Calculated properties

| formula | space group | method | ΔE_f [eV atom⁻¹] |
|---|---|---|---|
| orthorhombic Au5Si2 | Cmcm | DFT-r2SCAN | 0.1 |
| rhombohedral Cu3Co3Te2O12 | R-3 | r²SCAN+U | -1.1 |
| cubic ordered Mg0.25Cd0.75S | P-43m | r²SCAN+rVV10 | -1.0 |
| trigonal Pb2Se3 | P-3m1 | rev-vdW-DF2 | -0.3 |